Formula, Space group, Method, Formation energy [eV/atom]
AgCd2PuO6, "R3, No. 146", r²SCAN, -1.56
NaLiPdF5, C2/c, r²SCAN, -2.30
IrCu2Zn2, "C2/c, No. 15", r²SCAN, -0.12
CaSn2Te3, "P-3m1, No. 164", r2SCAN+rVV10, -0.79
Ba2BiPtO6, "Fm-3m, No. 225", r²SCAN, -1.80
SrCu2P2, "P4/nmm, No. 129", r²SCAN, -0.63
HPTeO5, "P-1, No. 2", r²SCAN, -1.52
Cs2PdAt2Cl4, I4/mmm, r2SCAN+rVV10, -1.34
Fe5Ir4, "I4/mmm, No. 139", r²SCAN, -0.05
CaNiCoF6, "P4_2nm, No. 102", r2SCAN+U, -2.93
Ni8In2P, "P4/mmm, No. 123", r²SCAN, -0.22
MnPa2S6, "Pnnm, No. 58", r2SCAN+rVV10, -1.56